{"formula": "gaseous FeF2", "case": "name: iron difluoride", "xc": "ωB97X-D3(BJ)", "distance from the iron centre to a ligand fluorine atom [Å]": 1.761, "F–Fe–F valence angle [deg]": 180}
{"formula": "gaseous FeF2(CO)2⁻", "case": "quartet, anion of: dicarbonyldifluoroiron", "xc": "ωB97X-D3(BJ)", "remark": "a ground state's spin is unsure", "distance from the iron centre to a ligand fluorine atom [Å]": 1.889, "distance from the iron centre to a ligand carbon atom [Å]": 1.922, "C–Fe–C valence angle [deg]": 83, "C–Fe–F angle [deg]": 114, "F–Fe–F valence angle [deg]": 116}